{"formula": "In3Ga2P2Sb3", "sg": "R3m", "xc": "r²SCAN", "remark": "doubtful: differences from other cells or methods may come from unequal k-meshes, smearings or other settings", "wavenumber of the lowest-lying optical phonon at the Brillouin zone centre (negative if imaginary) [cm-1]": 27.76}
{"formula": "InAl3P2As2", "sg": "R3m", "case": "+1% biaxial strain in the (0001) plane", "xc": "GGA-PBEsol", "wavenumber of the lowest-lying optical phonon at the Brillouin zone centre (negative if imaginary) [cm-1]": 50.98, "average ε_∞": 9.651, "direction-averaged n(0)": 3.107, "signed birefringence (n_ε − n_ω)": -0.003}
{"formula": "Nb2CdCl6", "sg": "C2/m, #12", "xc": "HSE06+D3(BJ)", "wavenumber of the lowest-lying optical phonon at the Brillouin zone centre (negative if imaginary) [cm-1]": 56.85}
{"formula": "ZrNbW2N2", "sg": "Amm2, #38", "xc": "GGA-PBEsol", "wavenumber of the lowest-lying optical phonon at the Brillouin zone centre (negative if imaginary) [cm-1]": -36.84}
{"formula": "PbMg4SeTe4", "sg": "I4/mmm, #139", "xc": "GGA-PBEsol", "wavenumber of the lowest-lying optical phonon at the Brillouin zone centre (negative if imaginary) [cm-1]": 31.26}
{"formula": "CaYPd2", "sg": "P4/mmm, #123", "xc": "SG4", "wavenumber of the lowest-lying optical phonon at the Brillouin zone centre (negative if imaginary) [cm-1]": 92.16}
{"formula": "Na2GeN2", "sg": "I4/mmm", "xc": "HSE", "wavenumber of the lowest-lying optical phonon at the Brillouin zone centre (negative if imaginary) [cm-1]": 97.96}
{"formula": "NaCdPSe4", "sg": "I-4", "xc": "GGA-PBEsol", "wavenumber of the lowest-lying optical phonon at the Brillouin zone centre (negative if imaginary) [cm-1]": 15.74, "average ε_∞": 5.283, "direction-averaged n(0)": 2.299, "signed birefringence (n_ε − n_ω)": -0.016}
{"formula": "AuCu4Ag", "sg": "F-43m, #216", "case": "in the AuCu4In lattice", "xc": "PET-OMat-S (machine-learned potential)", "wavenumber of the lowest-lying optical phonon at the Brillouin zone centre (negative if imaginary) [cm-1]": 49.36}
{"formula": "TiSTe", "sg": "P-3m1", "case": "-4.5% biaxial strain in the (0001) plane, other dimensions held", "xc": "r²SCAN+rVV10", "wavenumber of the lowest-lying optical phonon at the Brillouin zone centre (negative if imaginary) [cm-1]": 39.52}
{"formula": "AlIn2Se2P2", "sg": "C2/m", "xc": "r²SCAN", "wavenumber of the lowest-lying optical phonon at the Brillouin zone centre (negative if imaginary) [cm-1]": -81.79}
{"formula": "CaBi2SnO6", "sg": "R3, #146", "case": "+1% strain along the [11-20] axis, no transverse cell relaxation", "xc": "r²SCAN", "wavenumber of the lowest-lying optical phonon at the Brillouin zone centre (negative if imaginary) [cm-1]": 69.19, "average ε_∞": 4.997, "direction-averaged n(0)": 2.236}
{"formula": "Ni5Al2", "sg": "R-3m", "xc": "GGA-PBEsol", "wavenumber of the lowest-lying optical phonon at the Brillouin zone centre (negative if imaginary) [cm-1]": 130.0}
{"formula": "Hg2Zn3S5", "sg": "R3m", "case": "+2% uniaxial strain along [11-20]", "xc": "Stillinger-Weber (force field)", "wavenumber of the lowest-lying optical phonon at the Brillouin zone centre (negative if imaginary) [cm-1]": 33.79}
{"formula": "NiZnSi", "sg": "P4_2/mmc, #131", "xc": "SevenNet-0 (machine-learned potential)", "wavenumber of the lowest-lying optical phonon at the Brillouin zone centre (negative if imaginary) [cm-1]": -80.52}
{"formula": "Zn2Si2PAs3", "sg": "C2", "case": "+1% biaxial strain in the (001) plane", "xc": "r²SCAN", "wavenumber of the lowest-lying optical phonon at the Brillouin zone centre (negative if imaginary) [cm-1]": 87.58, "average ε_∞": 10.68, "direction-averaged n(0)": 3.267}